Simulation summary

We ran rev-vdW-DF2 on an ordered monolayer of the aminosilane C10H12F5NSi (O-H* + R-SiMe2(NMe2) → O-SiMe2R* + HNMe2, R = pentafluorophenyl) on 4H-SiC(0001), with one OH on each top Si atom (2.44 molecules per nm², 1 per cell) (remark: on the hexagonally stacked one of this polytype's two terraces) and found that its average number of bonds to the surface is 1 per molecule and its bond distance between the adsorbate Si and the surface O is 1.68 Å.
When the band of the antisymmetric N-C stretch of CH3 bonded to N (mixed with the rock of CH3 bonded to N; the 3rd highest in wavenumber of 3 such; 3 modes per cell) at the reacting site after the step Ti(NMe2)4 → Ti(NMe2)3* + NMe2* on bare Ir(111) (1.0 nm² cell) is calculated with r2SCAN+rVV10 (remark: such values missed their lab check in r2SCAN+rVV10; the product may have lower forms), the harmonic wavenumber of the lowest mode in the band is 1014 cm^-1 and the max. harmonic freq. in the band is 1032 cm^-1.